Simulation summary

La2CoGeO6 (#14) was studied in HSE06 hybrid DFT, where its computed lowest direct bandgap equals 4.38 eV. Within r2SCAN meta-GGA, LaMgAuSi2 (#119) is found to have a Vzz(La) of 4.27 ×10²¹ V/m², an asymmetry parameter of the electric field gradient at La of 0.00, a La quadrupolar coupling magnitude of 21.2 MHz, a frequency of the uppermost La NQR line of 4.55 MHz, a Vzz(Mg) of -0.93 ×10²¹ V/m² and an asymmetry parameter of the electric field gradient at Mg of 0.00. MgCu2Ga (#194) was studied in r2SCAN meta-GGA, where its mean atomic volume equals 15 Å3/atom. MgPd2In6 (#12) was studied in r2SCAN meta-GGA, where its computed VBM–CBM gap equals 0.0 eV.